MgZr2Pt2 [P4/mbm]; DFT-r2SCAN; ρλ product along the least favorable axis: 20.8 ×10⁻¹⁶ Ω m²
Cu5TiZn4 [#123]; DFT-r2SCAN; ρλ product along the least favorable axis: 14.2 ×10⁻¹⁶ Ω m²
CSnV3 [#63]; DFT-r2SCAN; ρλ product along the least favorable axis: 74.3 ×10⁻¹⁶ Ω m²
CoZn5 [#65]; DFT-r2SCAN; ρλ product along the least favorable axis: 26.5 ×10⁻¹⁶ Ω m²
Y3Ag2Sn [Cmmm]; DFT-r2SCAN; ρλ product along the least favorable axis: 16.8 ×10⁻¹⁶ Ω m²
Hf4CoNi [I422]; DFT-r2SCAN; ρλ product along the least favorable axis: 26.6 ×10⁻¹⁶ Ω m²; current spin polarisation P: -38 %
CuNiS2 [I-42d]; DFT-r2SCAN; ρλ product along the least favorable axis: 34.0 ×10⁻¹⁶ Ω m²
Ga2La3Rh4 [#12]; DFT-r2SCAN; ρλ product along the least favorable axis: 29.7 ×10⁻¹⁶ Ω m²